DFT results

orthorhombic Co2CuSn [Amm2, No. 38] by PET-OMat-S (machine-learned potential) => K_0 141 GPa